First-principles data

formula; space group; case; theory; lowest Γ-point phonon frequency excluding acoustic modes (imaginary reported as negative) [cm⁻¹]
MgCuSb; P63/mmc; -; vdW-DF-cx; -103.6
As4 Ca1 Mg5; P-3m1; -; DFT (PBEsol); 64.24
Bi5 Hf3 In1; P6/mmm; -; PET-OMat-S (machine-learned potential); -63.92
C5H5BrClN; Pca21; under 0.5 GPa; PET-OMat-S+D3(BJ) (machine-learned potential); 23.55
SrB6; Pm-3m; -1.5% uniaxial strain along [110]; PET-OMat-S (machine-learned potential); 155.0
Ga4 Gd1 O12 Y3; Pm; -; SevenNet-0 (machine-learned potential); 81.75
Al1 Co1 Nb1 Ru1; Pmmm; -; HSEsol; 163.9
Ba1 F6 Mn2; P-31m; -; PET-OMat-S (machine-learned potential); 67.15